DFT results

Formula  Space group  System  Functional  Remark  Result
rhombohedral Cu5Rh  R32, no. 155  neutral Rh vacancy (V_Rh), 24-atom cell  r2SCAN  -  density of states within about 0.4 eV of the Fermi level 0.440 states/eV per atom
(010) orthorhombic ordered Ta0.5Nb0.5W3 surface  Imm2, no. 44  11.2 Å film  HSE12s  -  work function 4.8 eV
TeSe2  -  Cl substituting for Se (Cl_Se) in a sheet, 1 in 24  LDA  doubtful  ionization potential 5.2 eV
trigonal SnInSe3  P-31m, no. 162  2D form, 1 layer  mBEEF  doubtful: it includes the strain energy of another functional's geometry  energy of formation -0.4 eV per atom